DFT results

1. Mg6CoNi2 [#21]: PBE largest atomic moment 1.19 μB, magnetisation 0.00 T, size of the spin polarisation at Fermi level 0.0 %, lead of parallel spins over the best other order -1 meV per magnetic atom
2. LuCuMg3S5 [#44]: r2SCAN theoretical least direct gap 1.40 eV